Calculated properties

* cubic palladium(110) on tungsten(110) (Im-3m): r2SCAN+rVV10 interface separation energy 5.18 J/m2, shortest interfacial contact distance 2.55 Å, work function difference (Pd minus W) -0.0747 eV
* cubic beryllium selenide (110) with a hexagonal AuSn(10-11) overlayer: r2SCAN+rVV10 with HSE06 band edges (remark: this method failed a lab check: a barrier's change between two metals on one substrate) n-SBH 1.48 eV, p-SBH 1.85 eV
* monolayer MoSe2 on VTe2: r2SCAN+rVV10 unrelaxed work of separation W_sep 0.286 J/m2, vertical separation dz at the interface 3.67 Å, contact work function 4.84 eV, ΔE_vac on adding the sheet 0.0199 eV
* TaV2C in C2221: r2SCAN calculated density 9.55 g/cm3, E_hull (compound itself excluded from the hull) 82 meV per atom, energy of cohesion 6.61 eV atom⁻¹, N(EF) 0.55 per eV per atom